titanium dibromide in C2/m, isolated sheet, 3-layer stack | rVV10 | cleavage energy: 0.3 J m-2
Co2FeAl in Fm-3m, point defect Ir_Co, substituted fraction x = 1/16 | DFT (r2SCAN) | substitution energy: -0.6 eV